At the LAK ΔSCF on r2SCAN geometries level, an In atom (with a share of the trapped electrons; neighbours O at 2.09, 2.18, 2.26 and 2.38 Å; nearest metal In at 2.84 Å; 1.64 Å from the defect) at an O vacancy holding one H (charge -1; as H on metal; the missing O was bonded to 3 In; nearest metals In at 1.6 Å, In at 1.9 Å, In at 2.1 Å, Zn at 3.0 Å and Zn at 3.3 Å) in a-InGaZnO4 at a low density of 4.75 g/cm³ (remark: not checked against measurements; a learned potential made the glass; it may ionize in a larger cell; metals trap two of the electrons, and in HSE06 such forms are almost never as stable as charge +1; without the cell's charged background, about 0.2 eV higher per unit of positive charge) shows a ΔBE(In 3d) relative to the In mean in the defect-free film of -0.97 eV.